{"compound": "Hf2CN", "space_group": "#59", "system": "(010)-oriented surface, 6.9 Å thick layer", "method": "PBE", "mean NN distance [Å]": 2.236, "geometric slab thickness excluding atomic radii [Å]": 4.693, "closest atom–atom distance [Å]": 2.166}
{"compound": "chalcopyrite AgAlSe2", "system": "(110)-oriented surface, 8.5 Å thick layer", "method": "PBE", "mean NN distance [Å]": 2.434, "geometric slab thickness excluding atomic radii [Å]": 7.504, "closest atom–atom distance [Å]": 2.312}